Crystal & System & Functional & Remark & Result \\
\hline
p(2×2) buckled-dimer reconstruction of clean Si(100) & etch step CH2F2(g) → CH2F (on 1 Si) + F (on 1 Si) (CH2F2 breaking its C-F bond), 1.18 nm² slab model & RPBE//r2SCAN+rVV10 & not checked against measurements & adsorption energy of the pre-reaction complex (negative if exothermic) 0.21 eV; reaction energy ΔE$_r$ (product relative to isolated reactants) -2.46 eV; reaction energy from separated reactants to product at the most favorable site found -2.42 eV \\
alpha-cristobalite SiO$_2$ (101) surface, single silanol coverage 4.9 /nm² & reaction O-TaCl4* + SiH4 → O-TaHCl3* + SiH3Cl (ligand swap with a co-reactant; following O-H* + TaCl5 → O-TaCl4* + HCl; the grafted Ta is bonded to one O and one OH of the surface), lateral cell area of 1.63 nm² & RPBE//r2SCAN+rVV10 & not checked against measurements & precursor-state adsorption energy before reaction (negative = bound) 0.05 eV; E(separated products) − E(separated reactants) 0.01 eV; reaction energy ΔE, separated reactants → separated products, at the most favorable site found 0.17 eV; reaction energy excluding product desorption (separated reactants to adsorbed products) 0.17 eV; E$_{des}$ (product) -0.16 eV \\